Calculated properties

the gas-phase reaction SiCl(CH3)3 → SiCl(CH3)2 + CH3 was studied in a collision-limit estimate on r2SCAN-D4//PBE0-D3(BJ) with Lindemann falloff (remark: not checked against measurements), where its log10 of the upper-bound rate coefficient in s⁻¹ (300 °C, 100 Pa N2 buffer gas) equals -13.6.

the gas-phase reaction Rh2Cl2(CO)4 → Rh2Cl2(CO)3 + CO was studied in a collision-limit estimate on PBE0-D3(BJ) with Lindemann falloff (remark: not checked against measurements), where its log10 of the upper-bound rate coefficient in s⁻¹ (300 °C, 100 Pa N2 buffer gas) equals -1.2.

Within a collision-limit estimate on PBE0-D3(BJ) with Lindemann falloff, the gas-phase reaction CH4 → CH3 + H (remark: not checked against measurements) is found to have a log10 of the upper-bound rate coefficient in s⁻¹ (300 °C, 100 Pa N2 buffer gas) of -25.8.

Within a collision-limit estimate on PBE0-D3(BJ) with Lindemann falloff, the gas-phase reaction Al(CH3CH(CH2)CH3)I2 → AlI2 + CH3CH(CH2)CH3 (remark: not checked against measurements) is found to have a log10 of the upper-bound rate coefficient in s⁻¹ (300 °C, 100 Pa N2 buffer gas) of -8.0.

the gas-phase reaction Si(CH3)3(N(C(CH3)(NCH(CH3)2))(CH(CH3)2)) → Si(CH3)3(N(C(CH3)(N))(CH(CH3)2)) + CH3CHCH3 was studied in a collision-limit estimate on ωB97M-V//PBE0-D3(BJ) with Lindemann falloff (remark: not checked against measurements), where its log10 of the upper-bound rate coefficient in s⁻¹ (300 °C, 100 Pa N2 buffer gas) equals -7.7.

the gas-phase reaction Al(iPr-amd)Cl2 → Al(iPr-amd)Cl + Cl (iPr-amd: N,N'-diisopropylacetamidinate) was studied in a collision-limit estimate on ωB97M(2)//PBE0-D3(BJ) with Lindemann falloff (remark: not checked against measurements), where its log10 of the upper-bound rate coefficient in s⁻¹ (300 °C, 100 Pa N2 buffer gas) equals -30.4.

Within a collision-limit estimate on CCSD(T)//PBE0-D3(BJ) with Lindemann falloff, the gas-phase reaction cyclo[C(CCH2)CHCHCHCH] → cyclo[C(CCH)CHCHCHCH] + H (remark: not checked against measurements) is found to have a log10 of the upper-bound rate coefficient in s⁻¹ (300 °C, 100 Pa N2 buffer gas) of -14.3.

the gas-phase reaction Al(CH3CH(CH3)O)Cl2 → Al(CH3CHO)Cl2 + CH3 was studied in a collision-limit estimate on ωB97M-V//PBE0-D3(BJ) with Lindemann falloff (remark: not checked against measurements), where its log10 of the upper-bound rate coefficient in s⁻¹ (300 °C, 100 Pa N2 buffer gas) equals -13.8.

Within a collision-limit estimate on PBE0-D3(BJ) with Lindemann falloff, the gas-phase reaction cyclo[CH(CH2CH3)CH2CH2CH2CH2CH2] → cyclo[CH(CH2)CH2CH2CH2CH2CH2] + CH3 (remark: not checked against measurements) is found to have a log10 of the upper-bound rate coefficient in s⁻¹ (300 °C, 100 Pa N2 buffer gas) of -13.9.

Within a collision-limit estimate on CCSD(T)//PBE0-D3(BJ) with Lindemann falloff, the gas-phase reaction AlH2(CH2CHCH2) → AlH(CH2CHCH2) + H (remark: not checked against measurements) is found to have a log10 of the upper-bound rate coefficient in s⁻¹ (300 °C, 100 Pa N2 buffer gas) of -14.7.

the gas-phase reaction cyclo[C(CH(CH3)2)CH2CH2CH(CH3)CH2CH] → cyclo[C(CH(CH3)2)CH2CH2CH(CH3)CHCH] + H was studied in a collision-limit estimate on ωB97M(2)//PBE0-D3(BJ) with Lindemann falloff (remark: not checked against measurements), where its log10 of the upper-bound rate coefficient in s⁻¹ (300 °C, 100 Pa N2 buffer gas) equals -15.2.